DFT (LDA) gives a (110)-oriented MnBiO4 surface [I4_1/amd] (d_slab = 5.1 Å) (remark: doubtful: it includes the strain energy of another functional's geometry) a surface formation energy of 0.58 J/m2.
HISS gives a thin (010)-oriented layer of CdGeN2 (approximately 14 Å thick, indexed in the ordered unit cell, with Mg on the outermost Cd sites) an ionization energy of 6.73 eV.
DFT-r2SCAN predicts that a (001) film of MgRuO4 (about 8 Å thick ({101} on the underlying tetragonal axes), with S for the outermost O) (remark: doubtful: the cells may be in different spin or electronic states, so their differences needn't come from the stated change) has a net spin moment of 0.28 μB per atom.
DFT-PBEsol predicts that MgCdHgS3 [P3m1] has a computed maximum bandgap in the neighbourhood of the Fermi energy of 0.665 eV and a computed ε(lowest unoccupied) − ε(highest occupied) of 0.665 eV.
GAM gives the (100) surface of ScGeTaO6 [P42nm] (9.3 Å film) (remark: doubtful: it includes the strain energy of another functional's geometry) a surface formation energy of 0.76 J/m2.
DFT-r2SCAN predicts that ordered In0.4Al0.6Sb [I-4m2] has an average electron effective mass of 0.07 m_e.
rVV10 gives TiVMn2S8 [P-1] (remark: doubtful) a net spin moment of 0.41 μB per atom.
DFT-HSE06 predicts that a neutral Na interstitial in Na2CdSnO4 [P2/m] (32-atom cell) has a computed maximum bandgap in the neighbourhood of the Fermi energy of 2.542 eV and a computed ε(lowest unoccupied) − ε(highest occupied) of 0.000 eV.
optB86b-vdW predicts that Ti2Rh [I4/mmm] (remark: doubtful: it includes the strain energy of another functional's geometry) has an E_f of -0.63 eV atom⁻¹.
DFT-HSE06 predicts that a (001)-oriented wolframite-type MgMoO4 surface (d_slab = 9.8 Å) has a surface formation energy of 0.74 J/m2.
DFT-r2SCAN gives a (010)-oriented Ag3TeSe4 surface [Pmn2_1] (d_slab = 14.5 Å) a ⟨dNN⟩ of 2.584 Å, a vertical distance between the film's topmost and bottommost nuclei of 11.50 Å and a shortest nearest-neighbor distance of 2.538 Å.
HISS predicts that the (001) surface of NaFeGe2O6 [C2/c] (10.5 Å film) (remark: not the ground state) has a largest atomic spin magnetic moment of 4.163 μB.
HISS predicts that a (100)-oriented ordered Hg0.2Zn0.8S0.6Se0.4 surface [Imm2] (d_slab = 5.9 Å) (remark: doubtful: it includes the strain energy of another functional's geometry) has a surface formation energy of 0.45 J/m2.
DFT-PBEsol predicts that Zr3W3N4 [C2] has a bulk elastic modulus of 281 GPa.
DFT-PBEsol predicts that Sc3UCu8Si8 [I4mm] has a near-Fermi-level density of states (DOS, window half-width ≈ 0.4 eV) of 0.607 states/eV per atom, a spin polarisation in the vicinity of the Fermi level of 43.04 %, a largest atomic spin magnetic moment of 1.648 μB and a mixing energy relative to UCu2Si2 and ScCu2Si2 in the P4/nmm structure of 8.470 meV per atom.
vdW-DF-cx gives montroydite (HgO) [Pnma] a computed maximum bandgap in the neighbourhood of the Fermi energy of 1.209 eV and a computed ε(lowest unoccupied) − ε(highest occupied) of 1.209 eV. Experiment gives it a band gap of 2.19 eV (photoconductivity).
DFT-r2SCAN gives ordered YIn0.5Al0.5N2 [Pm] a computed maximum bandgap in the neighbourhood of the Fermi energy of 1.332 eV and a computed ε(lowest unoccupied) − ε(highest occupied) of 1.332 eV.
DFT-HSE06 gives Ca9TeSe2C9 [P-62m] a strong optical absorption onset E_onset at 10 μm⁻¹ of 2.792 eV, a reflectance (589 nm) of 19.54 %, an index of refraction at 589 nm of 2.584, an extinction coefficient at 589 nm of 0.000, an index of refraction at 193 nm of 2.350 and an extinction coefficient at 193 nm of 1.264.
PET-OMat-S (machine-learned potential) predicts that the (10-10) surface of La3RhIn3Sn2 [P-62m] (19.9 Å film) has a surface formation energy of 0.65 J/m2.
r2SCAN+rVV10 predicts that Ag replacing Ca (Ag_Ca) in monoclinic double perovskite Sr2CaMoO6 (1 out of 4) has a total magnetization of the cell of 1 μB and a largest atomic spin magnetic moment of 0.448 μB.
PET-OMat-S (machine-learned potential) gives a (010)-oriented ordered Ga0.2Al0.8P0.8As0.2 surface [Cm] (d_slab = 3.9 Å) a surface formation energy of 0.65 J/m2.
DFT-PBEsol gives a (100)-oriented SrPtGa3 surface [I4mm] (d_slab = 6.5 Å) a surface formation energy of 1.02 J/m2.
DFT-r2SCAN predicts that a neutral missing Te atom (v_Te) (site 4 of 5) in Cd7S2Te5 [R3m] (42-atom cell, chemical potentials of the pure elements) has an E_form of 2.73 eV.
rVV10 predicts that a two-dimensional (2D) nanosheet of La2PbI2 [P-3m1] (1 ML) (remark: doubtful: the gap is so narrow that the bands may be inverted) has an average electron effective mass of 0.24 m_e.